DFT results

Formula  Symmetry  System  Theory  Result
monoclinic Mo₄S₇Se  Cm  -1.6% biaxial strain in the (100) plane  PBE+D3(BJ)  strain energy 8.313 meV atom⁻¹; mean in-plane stress (negative in compression) -4.622 GPa
trigonal SnGe₃  P3m1  +1.2% uniaxial strain along [0001]  LDA  strain energy 1.401 meV atom⁻¹; tension-positive uniaxial stress 1.478 GPa
Mg3CTe  Pm-3m  +1.6% biaxial strain in the (001) plane, other dimensions held  PBE  strain energy 3.899 meV atom⁻¹; mean in-plane stress (negative in compression) 2.398 GPa
CuBiSeCl2  Cmcm  +1.6% biaxial strain in the (001) plane  rev-vdW-DF2  strain energy 1.193 meV atom⁻¹
CaH₄ZnO₄  -  two-dimensional (2D) nanosheet, +1% biaxial strain in its plane  rev-vdW-DF2  strain energy 0.812 meV atom⁻¹; avg. in-plane σ2D (tension > 0) 0.684 N/m
orthorhombic Pb₂ZrTiO₆  Amm2  +4.5% biaxial strain in the (001) plane, other dimensions held  PBEsol  strain energy 50.39 meV atom⁻¹; mean in-plane stress (negative in compression) 12.23 GPa
SnSb₂Te₄  -  two-dimensional (2D) nanosheet, -1.2% biaxial strain in its plane  PET-OMAD-S (machine-learned potential)  strain energy 1.513 meV atom⁻¹; avg. in-plane σ2D (tension > 0) -0.915 N/m
monoclinic Al₇InN₄P₄  Cm  +3% biaxial strain in the (010) plane, other dimensions held  LDA  strain energy 24.27 meV atom⁻¹; mean in-plane stress (negative in compression) 8.168 GPa
monoclinic ZnV₂O₆  C2/m  +2.4% biaxial strain in the (100) plane, other dimensions held  SevenNet-0 (machine-learned potential)  strain energy 9.843 meV atom⁻¹; mean in-plane stress (negative in compression) 4.808 GPa
hexagonal GaBNP  P6̄m2  +2.4% biaxial strain in the (0001) plane, other dimensions held  PBE+D4  strain energy 28.92 meV atom⁻¹; mean in-plane stress (negative in compression) 12.43 GPa
rhombohedral CoCu₃Al₃  R3m  +2.4% biaxial strain in the (0001) plane, other dimensions held  MACE-MPA-0 (machine-learned potential)  strain energy 10.55 meV atom⁻¹; mean in-plane stress (negative in compression) 5.067 GPa
orthorhombic BC₂N  P222₁  -2.4% biaxial strain in the (010) plane, other dimensions held  PBE  strain energy 22.15 meV atom⁻¹; mean in-plane stress (negative in compression) -26.27 GPa